First-principles data

C (Fd-3m), C(i)–C(i) center, charge 0, C1 symmetry, local vibrational mode: the highest of 5 found about its light atoms / r²SCAN (remark: the defect has a further local mode, which wasn't calculated) / ν_harm 1989 cm-1 / harmonic frequency with both ¹²C atoms of the defect replaced by ¹³C 1955 cm-1 / harmonic wavenumber for ¹²C → ¹³C substitution at a site 1.28 Å from the C atom of the defect 1961 cm-1
reaction Ru(CH2C(CH)CH2)(CO)3* → Ru(CO)3* + CH2C(CH)CH2* on Ru(0001) precovered with 12.6 O per nm², cell cross-section 1.59 nm^2 / harmonic transition-state theory on r2SCAN+rVV10//rev-vdW-DF2 (remark: the same calculation in rev-vdW-DF2 missed its lab check on clean surfaces' barriers; the barrier may be too high, as the path starts above the reactants' lowest state) / log10 kf(200 °C) in s⁻¹ -0.3 / log10 kf(300 °C) in s⁻¹ 2.0 / log10 kf(400 °C) in s⁻¹ 3.6 / common logarithm of the rate constant of the back reaction in s⁻¹ per site, at 300 °C and unit coverages -5.7
P_C associated with H near the interface of SiO2 on 4H-SiC(11-20), 2.1 Å deep in the 4H-SiC, measured from interface 1 / HSE06 (remark: one site in one model; one charge is only metastable; this method missed its lab check) / ε(0/-1) − E_VBM, 4H-SiC 4.06 eV / ε(0/-2) − E_VBM, 4H-SiC 3.45 eV
gaseous Ti(MeCp)Br3, name: tribromo(methylcyclopentadienyl)titanium / binary-encounter-Bethe (BEB) theory on G0W0 levels//ωB97X-D3(BJ) (remark: not checked against measurements) / rate coefficient for ionization by electron impact (Maxwell–Boltzmann distribution, k_BT_e = 2 eV) 1.1e-15 m³/s / rate coefficient for ionization by electron impact (Maxwell–Boltzmann distribution, k_BT_e = 3 eV) 8.5e-15 m³/s / rate coefficient for ionization by electron impact (Maxwell–Boltzmann distribution, k_BT_e = 5 eV) 5.1e-14 m³/s / rate coefficient for ionization by electron impact (Maxwell–Boltzmann distribution, k_BT_e = 10 eV) 2.4e-13 m³/s
reaction Hf(NH2)CpCl* → Hf(NH2)(Cp)* + Cl* on Hf/N-terminated HfN(100) / RPBE//rev-vdW-DF2 (remark: this method puts whole depositions too far uphill) / ΔE_rxn (species adsorbed separately) -0.06 eV
Sc,H-codoped monoclinic ZrO2 (P21/c) with Sc on 3.12% of cation sites and H on 1.56% of anion sites, unstressed, disorder represented by a single Zr31ScO63H quasirandom cell / HSE06 on r2SCAN+rVV10 geometries (remark: not checked against measurements) / calculated band gap (counting any defect levels) 5.2 eV
TaN (P-6m2), Cl migration by the interstitial mechanism, at rest Cl takes a site of N and pushes that atom out, in the slowest direction, within the (001) plane / r2SCAN + harmonic transition-state theory (remark: not checked against measurements; the small cell strains the interstitial, raising its energy; the small cell strains the saddle, raising its energy; a lower path may have been missed; most of the impurity would be trapped at vacancies, so a measured diffusivity would be lower; reaching this path from the most stable site may cost more) / base-10 logarithm of the diffusivity D (m²/s) at 100 °C -68.6 / base-10 logarithm of the diffusivity D (m²/s) at 400 °C -41.0 / base-10 logarithm of the diffusivity D (m²/s) at 800 °C -28.2 / activation energy for diffusion from the Arrhenius slope at 400 °C 4.59 eV / log₁₀ of the diffusivity prefactor in m²/s at 400 °C -6.6
Nb (Im-3m), H-O interstitial pair, 108-site supercell, pair separation 3.74 Å, 1 common host neighbor, H coordinated by 4 Nb and O by 6 Nb / RPBE on rescaled r2SCAN geometries (remark: not checked against measurements) / binding energy (positive for attraction) 0.006 eV
hydroxylated monoclinic ZrO2(-111), with 4.5 bridging OH per nm², F atom (bonded to W; one of 3 alike) of intact adsorbed WF6, coverage 0.75 per nm² / HSE06 ΔSCF on r2SCAN+rVV10 geometries (remark: not checked against measurements; a bond of the surface opens; less sure, as electrons probably drifted into a level that the hole pulls down) / chemical shift ΔEb of the fluorine 1s binding energy relative to fluorine bonded to tungsten in WF6 vapour -3.51 eV
Al2O3 on Ga-terminated GaSb(001), O atom (bonded to 2 Al at 1.69 Å with an angle of 123°; 2.5 Å into the amorphous Al2O3 from the interface) in a stack / HSE06 ΔSCF (remark: atoms' shifts narrowly missed their lab check; one small model of the interface) / O 1s binding energy shift relative to the average inside the amorphous Al2O3 -2.00 eV
H transfer from adsorbed SiH3Cl to the surface, leaving adsorbed SiH2Cl, on Si-terminated C54-TiSi2(111) already bearing 3.7 N(CH3)2 per square nanometer, cell cross-section 1.36 nm^2 / r2SCAN+rVV10//rev-vdW-DF2 (remark: the same calculation in rev-vdW-DF2 missed its lab check on clean surfaces' barriers; the layer rearranges into a higher form than its reference, and a lower one may exist; no saddle, as the path falls straight to the products) / maximum energy along the proposed path relative to the separately adsorbed products 0.24 eV
chlorinated rutile TiO2(110), with 2.6 terminal Cl and 2.6 bridging Cl per nm², recoil ejection of TiCl from the surface, surface-normal impulse toward the vacuum on all of TiCl, linked to the slab by 5 Ti–O bonds, its Ti located 2.21 Å below the uppermost atom, 1.15 nm² cell at 0 K / r2SCAN+rVV10 on r2SCAN geometries (remark: not checked against measurements) / frozen-fragment dissociation energy for loss of neutral TiCl 16.85 eV
pre-reactive complex for the protonolysis reaction RuClF(CO)3 + HF → RuF2(CO)3 + HCl in the gas phase, singlet state / ωB97X-D3(BJ) / interatomic distance R(Ru-Cl) for the bond cleaved during the reaction 2.33 Å / Ru–Cl Mayer BO (bond cleaved in the reaction) 0.97 / interatomic distance R(H-F) for the bond cleaved during the reaction 1.14 Å / H–F Mayer BO (bond cleaved in the reaction) 0.50 / Ru–F separation for the bond created by the reaction 2.12 Å / bond order (Mayer) of the Ru–F bond formed on going from reactants to products 0.38
coherent epitaxial film of Al0.25Ga0.75N on the (0001) surface of GaN, Al atom (bonded to 3 N at 1.88 to 1.90 Å; 1.9 Å from the defect's centre; 3.6 Å into the Al0.25Ga0.75N from the interface at the N face (000-1) of GaN) at an N vacancy (charge 0; spin moment 1 μB; 4.1 Å into the Al0.25Ga0.75N from the interface at the N face (000-1) of GaN) in a stack / HSE06 (remark: one small model of the interface; the alloy is an ordered stand-in) / ground-state intrinsic atomic orbital (IAO) charge on the aluminum atom 0.92 e
initially bare Si(111), with adatoms and rest atoms (2×2), after adsorbing 15.6 F per nm², 1.53 nm² cell / r2SCAN+rVV10 (remark: a rebuilt layer, which a real surface needn't reach) / average Bader charge, before surface modification, on surface Si atoms that receive 3 added F 0.13 e / dbb(Si–Si), mean over intact back bonds, before modification, surface Si bonded to 3 added F 2.470 Å / post-modification average Si–Si back-bond distance (unbroken bonds) at surface Si sites with 3 added F 2.330 Å
bare GaAs(110), surface Ga atom (bonded to 3 As, and to Cl of the adsorbate; 0.4 Å below the adsorbate-free surface's top heavy atom; one of 2 alike) beside intact adsorbed TiCl4, coverage 0.74 per nm² / HSE06 ΔSCF on r2SCAN+rVV10 geometries (remark: its lab check passed, but had no case like this) / XPS chemical shift of Ga 2p3/2 from the substrate component 0.36 eV
sp²-bonded amorphous BN, reaction B-N + HBr → B-Br + H-N of one molecule with one B-N bond, one typical bond, r = 1.48 Å, θ(B–N–B) = 105°/108° to it, nearest neighbors of attacked B: 3 N, of leaving N: 3 B / transition-state theory on r2SCAN+rVV10 (remark: not checked against measurements; the glass is a bond-switching model; may be several orders of magnitude too high; the highest of 3 saddles; rough, as the saddle's unstable mode wasn't resolved; no tunnelling or back reaction) / log₁₀ of the elementary-step rate constant in s⁻¹ once the molecule has reached the bond, at 25 °C -28.0 / log10 of the reaction rate per bond in s⁻¹ at 25 °C, in equilibrium with the gas at 1 bar -36.2
gas-phase protolysis MoO2(acac)2 + HI → MoO2(acac)I + Hacac, Hacac: acetylacetone (enol), acac: acetylacetonate / transition-state theory with Eckart tunneling on ωB97M-V//ωB97X-D3(BJ) (remark: this method missed its lab check on rates) / log₁₀ of the rate coefficient in cm³ molecule⁻¹ s⁻¹ at 100 °C in the high-pressure limit -22.2 / log₁₀ of the rate coefficient in cm³ molecule⁻¹ s⁻¹ at 200 °C in the high-pressure limit -20.5 / log₁₀ of the rate coefficient in cm³ molecule⁻¹ s⁻¹ at 300 °C in the high-pressure limit -19.4 / log₁₀ of the rate coefficient in cm³ molecule⁻¹ s⁻¹ at 400 °C in the high-pressure limit -18.6
bilayer of GaSe-type Ga2SeTe (Se-Ga-Ga-Te from the bottom) on SnSe2 in AbC CbbC stacking, stacking listed bottom to top, anions in uppercase, layers strained to a common in-plane lattice constant / LDA (remark: not checked against measurements; rough, as the gap is nearly or fully closed) / energy relative to AbC AccA stacking 76.96 meV per unit cell / vertical distance between the nearest atomic planes of adjacent layers 3.743 Å / electrostatic potential offset between vacuum plateaus (top minus bottom) 552.5 mV
Ga2O3 (amorphous), Ga atom (neighbours O at 1.79, 1.83, 1.86 and 2.02 Å; nearest metal Ga at 2.82 Å; 2.17 Å from the defect) at an O vacancy (charge +1; the missing O was bonded to 3 Ga; nearest metals Ga at 1.9 Å, Ga at 2.2 Å, Ga at 3.1 Å, Ga at 3.1 Å and Ga at 3.2 Å) / HSE06 on r2SCAN geometries (remark: not checked against measurements; a learned potential made the glass; this method's Ga and In couplings were 30 to 70% too small in two measured radicals; the isotropic part lacks core polarization; this form is never the stable one in HSE06) / isotropic average Tr(A)/3 of the ⁶⁹Ga hyperfine tensor 75.0 MHz / smallest-magnitude principal value of the ⁶⁹Ga hyperfine tensor 69.7 MHz / ⁶⁹Ga HFC tensor principal value of intermediate magnitude 69.9 MHz / gallium-69 principal hyperfine parameter A of largest magnitude 85.3 MHz
La interstitial in a-Si4O5N2, charge state +3, EF at midgap, averaged over the lowest-energy site of each cell / PBEsol on r2SCAN geometries (remark: not checked against measurements; a learned potential made the glass) / solution energy with bulk lanthanum as the reference state 0.14 eV / solution energy referenced to the isolated La atom -4.60 eV
the gas-phase ligand exchange RhF6 + Zn(C2H5)2 → Rh(C2H5)F5 + Zn(C2H5)F / transition-state theory with Eckart tunneling on PW6B95-D3(BJ)//ωB97X-D3(BJ) (remark: not checked against measurements; in ωB97M-V at 300 °C it's limited by collisions, so only an upper bound; overstated, as the saddle lies below the reactants; the pair may be trapped as a complex; another path may be far faster) / log₁₀ of the rate coefficient in cm³ molecule⁻¹ s⁻¹ at 100 °C in the high-pressure limit -9.6 / log₁₀ of the rate coefficient in cm³ molecule⁻¹ s⁻¹ at 200 °C in the high-pressure limit -9.6 / log₁₀ of the rate coefficient in cm³ molecule⁻¹ s⁻¹ at 300 °C in the high-pressure limit -9.5 / log₁₀ of the rate coefficient in cm³ molecule⁻¹ s⁻¹ at 400 °C in the high-pressure limit -9.5
rearranged form of amorphous SiO2 with F, one impact of a neutral 25 eV Xe atom, incident along the normal, on a line that passes 0.56 Å from F 1.4 Å below the top and 0.92 Å from Si 2.3 Å below the top, slab at 0 K, depths below the host's highest atom, negative above it / r2SCAN molecular dynamics (remark: the total energy wasn't well conserved; one trajectory, not a mean; a learned potential made the glass) / kinetic energy of the projectile at t = 85 fs 5.22 eV / kinetic energy of the projectile at t = 191.8 fs 0.06 eV / kinetic energy of the projectile at t = 317.8 fs 1.53 eV / kinetic energy of the projectile at t = 473.8 fs 1.84 eV / kinetic energy of the projectile at t = 590.8 fs 1.86 eV
aqueous conversion of [MoO(C2H4NO2)(OH)2(H2O)] (distorted octahedral, doublet, ligand bound by 1 amine N and 1 carboxyl O) to [MoO(C2H4NO2)(OH)2] (square pyramidal, doublet, ligand bound by 1 amine N and 1 carboxyl O), balanced by liquid water; ligand, in any protonation state: glycinate / LC-ωPBE-D3(BJ)/SMD//B3LYP-D4 with no outer waters (remark: not checked against measurements) / standard ΔG at 25 °C -15.9 kJ mol⁻¹